Computed values

compound; space group; system; method; vacancy-induced Δμ_tot [Bohr magnetons]
MgNiIr; Cmcm; neutral Mg vacancy defect (Vac_Mg); r2SCAN meta-GGA; 0.01
Ba4CoTa2NbO12; R-3m; neutral O vacancy defect (Vac_O); r2SCAN meta-GGA; 0.01